DFT results

- trigonal WAlN$_2$(11-20) surface (space group P3m1, trigonal), 5.9 Å thick film: rSCAN CBM depth below vacuum 3.48 eV